In3Ga3PAs5 in Cm by PET-OMAD-S (machine-learned potential) -> ΔEf -0.2 eV per atom
Pu2TaRh9 in P-3m1 by PBEsol+D3(BJ) (remark: doubtful: a missing or small moment may come from starting with too little spin, or none) -> ΔEf -0.3 eV per atom
ordered ZrS0.5Se0.5Te in Pm, #6, atomically thin sheet, layer count 1 by HSE06+D3(BJ) (remark: doubtful: it includes the strain energy of another functional's geometry) -> ΔEf -1.2 eV per atom
Al5PAs4 in Imm2 by WC -> ΔEf -0.5 eV per atom
ordered Ru5Si0.5Ge0.5 in C2/m, #12 by PET-MAD-S 1.6 (machine-learned potential) -> ΔEf 0.1 eV per atom
B3 Fe1 Ru2 in R32, #155 by SCAN+rVV10 -> ΔEf -0.2 eV per atom
ordered GaP0.2As0.6Sb0.2 in R3m, #160 by PBEsol -> ΔEf -0.3 eV per atom
F10 Ga2 Ge1 Pb1 in C2, #5 by HSE06 (remark: doubtful: it includes the strain energy of another functional's geometry) -> ΔEf -2.5 eV per atom
Al3 B2 N5 in Imm2, #44 by MS2 (remark: doubtful: it includes the strain energy of another functional's geometry) -> ΔEf -1.1 eV per atom
Fe5Pt4Ni in Pmmm by GAM (remark: doubtful: it includes the strain energy of another functional's geometry) -> ΔEf -0.2 eV per atom
ordered Cd0.75Zn0.125Hg0.125S0.75Te0.25 in P1, #1 by r2SCAN -> ΔEf -0.6 eV per atom
H4 Pt1 Sr1 in Immm, #71 by HSE06 -> ΔEf -0.6 eV per atom
InAl2P2Sb in Cm by MS1 (remark: doubtful: it includes the strain energy of another functional's geometry) -> ΔEf -0.4 eV per atom
YNbO4 (yttrium orthoniobate) in P2/c, #13 by r2SCAN+D3(BJ) -> ΔEf -3.5 eV per atom
Pd1 Si4 Ti2 Zr1 in Pm, #6 by LDA (remark: doubtful: it includes the strain energy of another functional's geometry) -> ΔEf -0.7 eV per atom
Ag2 Cu3 Hg2 Pt1 in Pmmm, #47 by r2SCAN -> ΔEf 0.1 eV per atom
Hf2 Mg3 N6 Ta1 in C2/m, #12 by PBEsol -> ΔEf -1.4 eV per atom
I1 O6 Rh1 Sr1 in P312, #149 by MACE-MPA-0 (machine-learned potential) -> ΔEf -1.4 eV per atom
Ti4Ru3 in R-3 by GAM (remark: doubtful: it includes the strain energy of another functional's geometry) -> ΔEf -0.6 eV per atom
Mo2 Re1 S1 Se5 in Cm, #8 by PET-OMat-S (machine-learned potential) (remark: doubtful: it includes the strain energy of another functional's geometry) -> ΔEf -0.6 eV per atom
Ir2 Np1 Si2 in P4/nmm, #129 by r2SCAN (remark: not the ground state; doubtful: it includes the strain energy of another functional's geometry) -> ΔEf -1.0 eV per atom
Hf3V2W4 in Immm by PET-MAD-S 1.6 (machine-learned potential) -> ΔEf 0.0 eV per atom
Mg2 O1 S4 Zn3 in C2, #5 by PBEsol -> ΔEf -1.2 eV per atom
As1 Sc3 Te1 in P2_1/m, #11 by r2SCAN+SOC -> ΔEf -1.2 eV per atom